Simulation summary

1. cubic La3MgN in Pm-3m, no. 221: r2SCAN+rVV10 interband part of Im ε(ω) at a photon energy of 3 eV 6.1, interband part of Im ε(ω) at a photon energy of 5 eV 5.2
2. orthorhombic LaRhPtAl5 in Imm2, no. 44: DFT-r2SCAN interband part of Im ε(ω) at a photon energy of 0.5 eV 41, interband part of Im ε(ω) at a photon energy of 0.75 eV 39, interband part of Im ε(ω) at a photon energy of 1 eV 33, interband part of Im ε(ω) at a photon energy of 1.25 eV 27, interband part of Im ε(ω) at a photon energy of 1.5 eV 22, interband part of Im ε(ω) at a photon energy of 2 eV 18